Calculated properties

compound; system; theory; remark; result
SiMe3(NMe2) adsorbed on bare NiSi(010), in the setting Pnma, whose b is the shortest axis; associative (non-dissociative) adsorption at 0.89 nm⁻²; r²SCAN+rVV10; "the thin slab distorts; the surface is metastable, as it has a lower form"; "shortest N_ads–Si_surf bond distance 2.02 angstrom; largest change in silicon-nitrogen bond length on adsorption 0.130 angstrom; largest change in carbon-nitrogen bond length on adsorption 0.045 angstrom; largest change in silicon-carbon bond length on adsorption -0.025 angstrom"
EtNH2 adsorbed on bare CoSi2(111), ending in a Si-Co-Si trilayer; associative (non-dissociative) adsorption at 0.91 nm⁻²; r²SCAN+rVV10; -; "shortest N_ads–Si_surf bond distance 1.94 angstrom; largest change in carbon-nitrogen bond length on adsorption 0.029 angstrom; largest change in carbon-hydrogen bond length on adsorption -0.010 angstrom; largest change in nitrogen-hydrogen bond length on adsorption 0.010 angstrom"